First-principles data

Formula & Symmetry & System & Theory & Remark & Fermi contact term for ⁶⁹Ga [MHz] & Dipolar hyperfine coupling T(⁶⁹Ga) (A∥ = A$_{iso}$ + 2T) [MHz] \\
\hline
wurtzite GaN & P63mc & Ca on Ga's site next to Fe on Ga's site, charge -1, spin 5/2, about Cs symmetry, nucleus: Ga with 4 N at 1.90 to 1.96 Å, 3.21 Å from the atom with the most spin, mean of 2 alike & HSE06 & the isotropic part lacks core polarization & 9.05 & 1.48 \\